Calculated properties

* Sr2FeScO5 (space group Cmc21, #36), at 300 K: r²SCAN+U intragrain lattice thermal conductivity along a for a grain size of 100 nm 5.1 W/(m·K), κL along b in a single 100 nm grain 2.2 W/(m·K), lattice contribution to the thermal conductivity along c within one grain of size 100 nm 2.3 W/(m·K)
* Ba2Mg2B2TeO10 (space group Cmce), at 600 K: r2SCAN meta-GGA intragrain lattice thermal conductivity along a for a grain size of 100 nm 1.9 W/(m·K), κL along b in a single 100 nm grain 1.5 W/(m·K), lattice contribution to the thermal conductivity along c within one grain of size 100 nm 1.4 W/(m·K)
* ScGaAl2O6 (space group C2/c), at 600 K: r2SCAN meta-GGA intragrain lattice thermal conductivity along a for a grain size of 100 nm 3.0 W/(m·K), κL along b in a single 100 nm grain 3.0 W/(m·K), lattice contribution to the thermal conductivity along c within one grain of size 100 nm 4.7 W/(m·K)
* In2Te2Se (space group Cc, #9), at 600 K: r²SCAN+rVV10 intragrain lattice thermal conductivity along a for a grain size of 100 nm 0.74 W/(m·K), κL along b in a single 100 nm grain 0.53 W/(m·K), lattice contribution to the thermal conductivity along c within one grain of size 100 nm 0.75 W/(m·K)
* Sr2Ca2P2O (space group I4/mmm, #139), at 300 K: r2SCAN meta-GGA intragrain lattice thermal conductivity along a for a grain size of 100 nm 3.0 W/(m·K), κL along b in a single 100 nm grain 3.0 W/(m·K), lattice contribution to the thermal conductivity along c within one grain of size 100 nm 2.1 W/(m·K)
* RbAgThSe3 (space group Cmcm, #63), at 300 K: r²SCAN+rVV10 intragrain lattice thermal conductivity along a for a grain size of 100 nm 1.7 W/(m·K), κL along b in a single 100 nm grain 0.42 W/(m·K), lattice contribution to the thermal conductivity along c within one grain of size 100 nm 1.4 W/(m·K)
* InAl2N3 (space group Cmc21), at 300 K: r2SCAN meta-GGA intragrain lattice thermal conductivity along a for a grain size of 100 nm 13 W/(m·K), κL along b in a single 100 nm grain 14 W/(m·K), lattice contribution to the thermal conductivity along c within one grain of size 100 nm 19 W/(m·K)
* AgCuHgGeSe4 (space group I-4, #82), at 300 K: r²SCAN+rVV10 intragrain lattice thermal conductivity along a for a grain size of 100 nm 0.55 W/(m·K), κL along b in a single 100 nm grain 0.55 W/(m·K), lattice contribution to the thermal conductivity along c within one grain of size 100 nm 0.45 W/(m·K)
* Y2Si4CN6 (space group P21/c, #14), at 600 K: r2SCAN meta-GGA intragrain lattice thermal conductivity along a for a grain size of 100 nm 2.2 W/(m·K), κL along b in a single 100 nm grain 1.7 W/(m·K), lattice contribution to the thermal conductivity along c within one grain of size 100 nm 2.2 W/(m·K)
* Ba3CaMo2O9 (space group C2, #5), at 600 K: r²SCAN+U intragrain lattice thermal conductivity along a for a grain size of 100 nm 1.4 W/(m·K), κL along b in a single 100 nm grain 1.6 W/(m·K), lattice contribution to the thermal conductivity along c within one grain of size 100 nm 1.4 W/(m·K)
* BaCr(PO4)2 (space group C2/m, #12), at 600 K: r²SCAN+U intragrain lattice thermal conductivity along a for a grain size of 100 nm 1.5 W/(m·K), κL along b in a single 100 nm grain 2.4 W/(m·K), lattice contribution to the thermal conductivity along c within one grain of size 100 nm 0.97 W/(m·K)
* CaLaAlO4 (space group I4mm, #107), at 600 K: r2SCAN meta-GGA intragrain lattice thermal conductivity along a for a grain size of 100 nm 3.7 W/(m·K), κL along b in a single 100 nm grain 3.7 W/(m·K), lattice contribution to the thermal conductivity along c within one grain of size 100 nm 2.2 W/(m·K)
* Cu2SiSeS2 (space group Imm2), at 600 K: r2SCAN meta-GGA intragrain lattice thermal conductivity along a for a grain size of 100 nm 1.9 W/(m·K), κL along b in a single 100 nm grain 1.2 W/(m·K), lattice contribution to the thermal conductivity along c within one grain of size 100 nm 1.1 W/(m·K)
* MnTi(PO4)2 (space group P21/m, #11), at 300 K: r²SCAN+U intragrain lattice thermal conductivity along a for a grain size of 100 nm 3.9 W/(m·K), κL along b in a single 100 nm grain 4.1 W/(m·K), lattice contribution to the thermal conductivity along c within one grain of size 100 nm 3.5 W/(m·K)
* α-MnMoO4-type chromium vanadate, at 300 K: r²SCAN+U intragrain lattice thermal conductivity along a for a grain size of 100 nm 5.7 W/(m·K), κL along b in a single 100 nm grain 5.0 W/(m·K), lattice contribution to the thermal conductivity along c within one grain of size 100 nm 6.1 W/(m·K)
* magnesium gallate (space group P4122, #91), at 600 K: r2SCAN meta-GGA intragrain lattice thermal conductivity along a for a grain size of 100 nm 6.2 W/(m·K), κL along b in a single 100 nm grain 6.2 W/(m·K), lattice contribution to the thermal conductivity along c within one grain of size 100 nm 6.8 W/(m·K)
* AuIn3O6 (space group P-1, #2), at 600 K: r2SCAN meta-GGA intragrain lattice thermal conductivity along a for a grain size of 100 nm 3.0 W/(m·K), κL along b in a single 100 nm grain 3.2 W/(m·K), lattice contribution to the thermal conductivity along c within one grain of size 100 nm 2.5 W/(m·K)
* La(CN2)Br (space group P21/m, #11), at 600 K: r2SCAN meta-GGA intragrain lattice thermal conductivity along a for a grain size of 100 nm 2.1 W/(m·K), κL along b in a single 100 nm grain 1.7 W/(m·K), lattice contribution to the thermal conductivity along c within one grain of size 100 nm 1.3 W/(m·K)
* Li4Ba3As4 (space group Immm, #71), at 300 K: r2SCAN meta-GGA intragrain lattice thermal conductivity along a for a grain size of 100 nm 1.5 W/(m·K), κL along b in a single 100 nm grain 1.1 W/(m·K), lattice contribution to the thermal conductivity along c within one grain of size 100 nm 0.82 W/(m·K)
* PdPt4S8 (space group R-3m), at 600 K: r2SCAN meta-GGA (remark: metallic, and in good metals electrons carry most of the heat; the lattice part leaves out scattering by electrons, so may be too high) intragrain lattice thermal conductivity along a for a grain size of 100 nm 1.6 W/(m·K), κL along b in a single 100 nm grain 1.6 W/(m·K), lattice contribution to the thermal conductivity along c within one grain of size 100 nm 0.33 W/(m·K)
* PbAc3Ga5O14 (space group P321, #150), at 300 K: r2SCAN meta-GGA intragrain lattice thermal conductivity along a for a grain size of 100 nm 1.1 W/(m·K), κL along b in a single 100 nm grain 1.1 W/(m·K), lattice contribution to the thermal conductivity along c within one grain of size 100 nm 1.5 W/(m·K)
* rhodonite (manganese metasilicate), at 600 K: r²SCAN+U intragrain lattice thermal conductivity along a for a grain size of 100 nm 1.3 W/(m·K), κL along b in a single 100 nm grain 1.4 W/(m·K), lattice contribution to the thermal conductivity along c within one grain of size 100 nm 1.7 W/(m·K)
* gillardite (Cu3Ni(OH)6Cl2), at 300 K: r²SCAN+U intragrain lattice thermal conductivity along a for a grain size of 100 nm 4.3 W/(m·K), κL along b in a single 100 nm grain 4.3 W/(m·K), lattice contribution to the thermal conductivity along c within one grain of size 100 nm 5.9 W/(m·K)
* manganese aluminate (space group Imma, #74), at 600 K: r²SCAN+U intragrain lattice thermal conductivity along a for a grain size of 100 nm 5.3 W/(m·K), κL along b in a single 100 nm grain 5.4 W/(m·K), lattice contribution to the thermal conductivity along c within one grain of size 100 nm 5.2 W/(m·K)
* PtAu2F8 (space group P-1, #2), at 300 K: r²SCAN+rVV10 intragrain lattice thermal conductivity along a for a grain size of 100 nm 1.8 W/(m·K), κL along b in a single 100 nm grain 1.6 W/(m·K), lattice contribution to the thermal conductivity along c within one grain of size 100 nm 1.6 W/(m·K)
* Sr2PbZrO6 (space group P21/c), at 300 K: r2SCAN meta-GGA intragrain lattice thermal conductivity along a for a grain size of 100 nm 2.8 W/(m·K), κL along b in a single 100 nm grain 2.6 W/(m·K), lattice contribution to the thermal conductivity along c within one grain of size 100 nm 2.8 W/(m·K)
* calcium peroxide (space group Immm, #71), at 300 K: r2SCAN meta-GGA intragrain lattice thermal conductivity along a for a grain size of 100 nm 7.0 W/(m·K), κL along b in a single 100 nm grain 7.8 W/(m·K), lattice contribution to the thermal conductivity along c within one grain of size 100 nm 11 W/(m·K)
* CsGa3(SeO3)2F6 (space group P63mc), at 300 K: r2SCAN meta-GGA intragrain lattice thermal conductivity along a for a grain size of 100 nm 2.3 W/(m·K), κL along b in a single 100 nm grain 2.3 W/(m·K), lattice contribution to the thermal conductivity along c within one grain of size 100 nm 0.83 W/(m·K)
* MgCdGe2As4 (space group I-4, #82), at 300 K: r²SCAN+rVV10 intragrain lattice thermal conductivity along a for a grain size of 100 nm 3.9 W/(m·K), κL along b in a single 100 nm grain 3.9 W/(m·K), lattice contribution to the thermal conductivity along c within one grain of size 100 nm 3.2 W/(m·K)
* banalsite (Na2BaAl4Si4O16) (space group Iba2, #45), at 300 K: r2SCAN meta-GGA intragrain lattice thermal conductivity along a for a grain size of 100 nm 2.0 W/(m·K), κL along b in a single 100 nm grain 2.3 W/(m·K), lattice contribution to the thermal conductivity along c within one grain of size 100 nm 2.5 W/(m·K)
* Ba2CaCuMn2F14 (space group C2/c), at 300 K: r²SCAN+U intragrain lattice thermal conductivity along a for a grain size of 100 nm 0.96 W/(m·K), κL along b in a single 100 nm grain 1.2 W/(m·K), lattice contribution to the thermal conductivity along c within one grain of size 100 nm 1.1 W/(m·K)
* gallium phosphite (space group P63/m, #176), at 600 K: r2SCAN meta-GGA intragrain lattice thermal conductivity along a for a grain size of 100 nm 0.93 W/(m·K), κL along b in a single 100 nm grain 0.93 W/(m·K), lattice contribution to the thermal conductivity along c within one grain of size 100 nm 2.4 W/(m·K)